{"formula": "I1 In1 Te1", "sg": "P6₃mc", "xc": "r²SCAN+rVV10, averaged at 300 K", "avg. m_h* [mₑ]": 1.67}
{"formula": "RbSr2Ta3O10", "sg": "P4/mmm", "xc": "HSE", "enthalpy of formation [eV per atom]": -3.0}
{"formula": "In4SnSe4", "sg": "Pa-3", "xc": "r²SCAN+rVV10", "net spin moment [μB/atom]": 0.0}
{"formula": "Li2MgPb3", "sg": "P4/mmm", "xc": "r²SCAN, for the best-conducting or the mean polarisation", "lowest plasmon energy ħω_p (highest-conductivity or averaged polarization) [eV]": 12.76}
{"formula": "α-sodium tetrahydroborate", "sg": "F4̄3m", "xc": "HSE", "calculated VBM–CBM gap [eV]": 7.9}
{"formula": "Br3 H8 I5 Sr8", "sg": "Pm", "xc": "r²SCAN+rVV10", "pressure coefficient of the mean refractive index [10⁻³ per GPa]": 35.36, "max. stress optical coefficient (SOC) [per TPa]": 17.26, "maximum M_2 (longitudinal acoustic mode) [10⁻¹⁵ s³/kg]": 73.7, "maximum Brillouin figure of merit n⁷p²/(ρv) [10⁻⁹ m² s/kg]": 431.6}
{"formula": "NaCaIBr2", "sg": "C2/m", "xc": "r²SCAN+rVV10", "calculated direct band gap [eV]": 4.95}
{"formula": "holmium oxybromide", "sg": "P4/nmm", "xc": "HSE", "remark": "4f levels left out", "calculated direct band gap [eV]": 5.65}